First-principles data

With RPBE//r²SCAN+rVV10, we obtain for the etch step Cl(g) → Cl (on its neighbour Si), with the surface's Ge-Si (the named bond) parted (the first reaction of Cl• near the Ge-Si dimer bond of (*Si)2(*SiCl)GeCl; Ge in place of the reacting Si atom) on silicon (100)-(2×1) with a single chlorine on each dimer atom (1.18 nm² surface cell) (remark: r2SCAN+rVV10 missed its lab check on barriers; another bond may react more easily; its electronic state is in doubt; semilocal DFT tends to lower or remove radicals' barriers; the etchant has already bound at the start; the path was followed in a higher electronic state; the saddle may be that of another motion) an activation barrier from an intermediate of 0.23 eV.
Calculations on the dissociation of OsO₃F₂ into OsO₂F₂ and O in the gas phase with B2GP-PLYP-D3(BJ)//ωB97X-D3(BJ) (remark: not checked against measurements) yield a bond dissociation energy (BDE) at 0 K of 3.97 eV.
With ωB97M-V//ωB97X-D3(BJ), we obtain for the gas-phase dissociation C7F8⁻ → C7F7 (SMILES F[C](F)c1c(F)c(F)c(F)c(F)c1F) + F⁻ (parent molecule: octafluorotoluene) (remark: not checked against measurements) an energy of dissociation at 0 K of 2.51 eV.
Calculations on a Zr atom (bonded to 4 N, and to N of the surface) of intact adsorbed Zr(NMe2)4 on amorphous Si₃N₄ with NH₂ and NH surface densities of 4.3 and 4.3 nm⁻², respectively (adsorbate coverage of 0.86 per nm²) with HSE06 ΔSCF on r²SCAN+rVV10 geometries (remark: its lab check passed, but had no case like this; one small patch, and a learned potential made the glass; the surface is metastable, as it has a lower form; partly dissociated, with a bond stretched by over 18%; its calibration, in a metal, may not carry over; a bond of the surface opens; less sure for a transition metal in a compound) yield an EB(Zr 3d5/2) (adsorbate-free surface E_vac = 0, calibrated to one experimental line) of 184.99 eV.
With TASK, we obtain for CaPd₂P₂ (space group I4/mmm, tetragonal) (remark: not checked against measurements) a ρ₀λ product along a (constant mean free path approximation) of 16.3 ×10⁻¹⁶ Ω m², a c-axis ρ₀λ figure of merit in the constant-mean-free-path approximation of 9.69 ×10⁻¹⁶ Ω m² and a (ρ₀λ)_avg, average over transport directions, constant mean free path of 13.3 ×10⁻¹⁶ Ω m².
Calculations on the reaction CH2NH* → CH2N* + H* on Si-terminated ZrSi2(021) (axes c < a < b) with harmonic transition-state theory on rev-vdW-DF2 (remark: this method missed its lab check on barriers) yield a log10 of the rate constant of the forward reaction in s⁻¹ at 200 °C of 3.4, a log10 of the rate constant of the forward reaction in s⁻¹ at 300 °C of 5.2, a log10 of the rate constant of the forward reaction in s⁻¹ at 400 °C of 6.4, a common logarithm of the rate constant of the back reaction in s⁻¹ per site, at 300 °C and unit coverages of 0.2 and a log10 of the reaction probability per incident gas molecule at 300 °C of 0.0.
With transition-state theory on r²SCAN+rVV10, we obtain for the reaction [C6H4N3]* + Hf(NMe2)4 → NMe2* + [C6H4N3]Hf(NMe2)3* (Hf(NMe2)4 = tetrakis(dimethylamido)hafnium) at a full inhibitor layer of benzotriazole (bound by benzotriazole → C6H4N3* + ½ H2; 4.7 per nm²), less one molecule per cell, on bare (111) face of copper (surface cell area 1.48 nm², p = 10 Pa) (remark: not checked against measurements; an unconfirmed saddle; the product can fall back, so it assumes a further step that takes 1 s; with estimated vibrations) a log10 of the net rate per site in s⁻¹ at 150 °C, ignoring competing reactions of -27.0, a log10 of the net rate per site in s⁻¹ at 250 °C, ignoring competing reactions of -25.4 and a log10 of the net rate per site in s⁻¹ at 350 °C, ignoring competing reactions of -24.2.
Calculations on randomly placed Rh atoms on Si sites in rhodium silicide (space group P2₁3, cubic) (concentration 12% on the silicon sublattice, 6.2 per 100 sites overall, frozen ions, orientationally averaged) with r²SCAN + Kubo-Greenwood on PBEsol geometries (remark: not checked against measurements; may be somewhat high, as the method gives the perfect crystal a resistivity too; the host has few or slow carriers, so it may be off severalfold) yield a residual resistivity ρ0 of 187 μΩ·cm and a specific residual resistivity of the defects ρ0/c of 30 μΩ cm per % of sites.
Calculations on missing oxygen atom in a low-density amorphous InGaZnO₄ network of 4.75 g/cm³ (168-atom cell, configuration 3) with HISS + transition-state theory with r²SCAN prefactors (remark: a learned potential made the glass; not checked against measurements) yield a log10 D (cm²/s) at 100 °C, EF at the CBM, with trapping in charge state 0 of -35.5, a log10 D (cm²/s) at 200 °C, EF at the CBM, with trapping in charge state 0 of -28.2, a log10 D (cm²/s) at 300 °C, EF at the CBM, with trapping in charge state 0 of -23.4 and a log10 D (cm²/s) at 400 °C, EF at the CBM, with trapping in charge state 0 of -20.0.
Calculations on trimethylaluminium adsorbed on bare (110) face of tungsten (1.13 nm² supercell) with r²SCAN+rVV10 yield a change in the surface-normal dipole moment per cell on adsorption, positive if its positive end is on the vacuum side of 0.50 e Å, a work function change upon adsorption of -0.80 eV, a zero-point vibrational energy correction to E_ads of 0.00 eV and an entropy change on adsorption (harmonic approximation, 250 °C, 1 bar) of -222 J/(mol K).
Calculations on interstitial H near the interface of Si4O5N2 on Si(001) (0.1 Å into the Si from interface 1, bonded to 1 N at charge +1, bonded to 1 Si at charge -1) with HSE06 (remark: one site in one model) yield an integrated spin density in charge state 0 of 1 μ_B, a shortest bond length of the H atom, to Si, charge state 0 of 1.491 Å, an IAO-based partial atomic charge on H at total charge 0 of -0.13 e and a maximum Hirshfeld spin moment on a single atom (Si), charge state 0 of 0.39 μ_B.
With r²SCAN, we obtain for the intrinsic stacking fault on the (111) plane of an fcc Cu₀.₉₁₇Zn₀.₀₈₃ random solid solution (neglecting segregation) (remark: this method missed its lab check) a specific fault energy of 28.8 mJ/m².